Computed values

AgAlTe4Zn2 (#121), manganese substitutional on zinc (Mn(Zn)), in the growth that favours it most by r2SCAN+rVV10 with HSE06 band edges → formation energy with Fermi level in mid gap 0.06 eV
Bi2O10Te2W (#15), bismuth on the tellurium site (Bi(Te)), in the growth that favours it most by r2SCAN+rVV10 with HSE06 band edges → formation energy with Fermi level in mid gap 0.66 eV
InAlSb2 (R3m), interstitial Al, in the growth that favours it most by r2SCAN+rVV10 with HSE06 band edges (remark: further charges may be stable) → formation energy with Fermi level in mid gap 1.93 eV
cotunnite HfO2, nitrogen substitutional on oxygen (N(O)), site 4c at 0.48 0.25 0.84, in the growth that favours it most by r2SCAN with HSE06 band edges (remark: further charges may be stable) → formation energy with Fermi level in mid gap 1.83 eV
GeHf3O8 (#215), aluminum substitutional on germanium (Al(Ge)), in the growth that favours it most by r2SCAN with HSE06 band edges → formation energy with Fermi level in mid gap -0.12 eV
ordered Hf0.875Ti0.125O2 (#1), nitrogen substitutional on oxygen (N(O)), site 1a at 0.88 0.13 0.76, in the growth that favours it most by r2SCAN with HSE06 band edges → formation energy with Fermi level in mid gap 2.17 eV
Ca2Li4MgN6Si2 (#12), europium substitutional on calcium (Eu(Ca)), in the growth that favours it most by r2SCAN with HSE06 band edges → formation energy with Fermi level in mid gap 0.65 eV
KO3P (#14), nitrogen substitutional on oxygen (N(O)), site 4e at 0.16 0.04 0.14, in the growth that favours it most by r2SCAN with HSE06 band edges → formation energy with Fermi level in mid gap 1.28 eV
O7P2Zr (#58), scandium substitutional on zirconium (Sc(Zr)), in the growth that favours it most by r2SCAN with HSE06 band edges (remark: further charges may be stable; The perfect crystal gains by a distortion that a defect or a carrier set off in another calculation, so it is probably unstable at 0 K, and these numbers are for the undistorted form) → formation energy with Fermi level in mid gap 0.12 eV
BaN8OSi6 (#44), lanthanum substitutional on barium (La(Ba)), in the growth that favours it most by r2SCAN with HSE06 band edges (remark: further charges may be stable) → formation energy with Fermi level in mid gap 0.83 eV
orthorhombic Bi2Nb2O9Sr, tungsten substitutional on niobium (W(Nb)), in the growth that favours it most by r2SCAN with HSE06 band edges → formation energy with Fermi level in mid gap -0.62 eV
InAlN2 (I-42d), In on Al's site, in equilibrium with the phases into which the crystal would decompose by r2SCAN with HSE06 band edges → formation energy with Fermi level in mid gap 0.35 eV
Bi3InO6 (#148), iron substitutional on indium (Fe(In)), site 3a at 0 0 0, in the growth that favours it most by r2SCAN with HSE06 band edges (remark: further charges may be stable) → formation energy with Fermi level in mid gap -0.03 eV
B2BiLuO6 (#148), lead substitutional on bismuth (Pb(Bi)), in the growth that favours it most by r2SCAN with HSE06 band edges → formation energy with Fermi level in mid gap -0.36 eV
BaO3Zr (#140), zirconium interstitial (Zr(i)), in the growth that favours it most by r2SCAN with HSE06 band edges → formation energy with Fermi level in mid gap 0.38 eV
SrC2O2N2 (R3c), N on O's site, site 18b at 0.14 0.43 0.81, in equilibrium with the phases into which the crystal would decompose by r2SCAN with HSE06 band edges → formation energy with Fermi level in mid gap 1.45 eV